Computed values

crystal, space group, case, functional, remark, result
NbZrSi2O8, I-4, -, DFT-PBE, -, D_calc 5.184 g/cm³; avg. NN distance rNN 1.752 angstrom; a 4.767 angstrom; c 10.38 angstrom; average Nb-site bond length (8 nearest neighbors) 2.186 angstrom
ZrWS4, P-6m2, (0001)-plane biaxial strain: +1%, GFN1-xTB (tight binding), doubtful: it relaxed to a cell whose proportions differ from the given one's by over 8%, mean atomic volume 19.3 Å³/atom